[hybrid DFT (HSE06)] cubic gallium arsenide, As vacancy (V(As)), charge 0, spin 1/2, about Cs symmetry, nucleus: As with 4 Ga at 2.44 to 2.51 Å, 5.99 Å from the atom with the most spin, mean of 2 alike (remark: this charge is never the stable one; the isotropic part lacks core polarization; in a test radical the isotropic part was over 25% off the all-electron value): smallest-magnitude principal value of the ⁷⁵As hyperfine tensor = 106 MHz, ⁷⁵As A-tensor principal value (second largest in magnitude) = 107 MHz, principal HFCC A(⁷⁵As), greatest in magnitude = 128 MHz